## excess chlorine atom in a-W2N, mean of the per-cell values
r²SCAN on a learned potential's geometries results
remark: a learned potential made the glass; too high, as those sites weren't relaxed in DFT
median energy of its other sites above the most stable: 3.62 eV

## an extra O atom in amorphous Ta39Al14N47, mean over cells
r²SCAN on a learned potential's geometries results
remark: a learned potential made the glass; too high, as those sites weren't relaxed in DFT
median energy of its other sites above the most stable: 2.35 eV

## an extra B atom in amorphous WN, mean over cells
r²SCAN on a learned potential's geometries results
remark: a learned potential made the glass; too high, as those sites weren't relaxed in DFT
median energy of its other sites above the most stable: 3.05 eV